Computed values

- cubic FeTiSr₂O₆ in Fm3̄m: LAK (remark: doubtful) magnetization M 0.40 Bohr magnetons per atom
- CdCl2-type CoCl2 in R-3m: PBE+U magnetization M 1.00 Bohr magnetons per atom
- tetragonal Fe₄Mn in I4/mmm: DFT-PBE (remark: doubtful) magnetization M 1.34 Bohr magnetons per atom
- Hf3VCN3 in Amm2: WC magnetization M 0.10 Bohr magnetons per atom